Si-I, substitutional sulfur impurity (S_Si), charge +1, spin 1/2, about Td symmetry, nucleus: Si with 4 Si at 2.35 to 2.36 Å, 3.86 Å from the atom with the most spin, mean of 12 alike
functional: DD-PBE0 on HSE06 geometries
net unpaired spin inside the atomic Voronoi polyhedron: 0.005 electrons

baddeleyite-type HfO₂, fluorine–titanium complex (F_O–Ti_Hf), charge -1, spin 1, on the O site with 3 Hf at a mean 2.08 Å, about C1 symmetry, nucleus: Ti with 6 O at 2.13 to 2.34 Å and 1 F at 2.22 Å, part of the defect and with the most spin
functional: PBEsol on HSE06 geometries
net unpaired spin inside the atomic Voronoi polyhedron: 1.441 electrons

4H-SiC in P63mc, Cd on Si's site, 4H polytype, charge -1, spin 1/2, on the hexagonal site of Si, about C1 symmetry, nucleus: Cd with 4 C at 2.13 to 2.22 Å, part of the defect, 2.22 Å from the atom with the most spin
functional: DD-PBE0 on HSE06 geometries
net unpaired spin inside the atomic Voronoi polyhedron: 0.078 electrons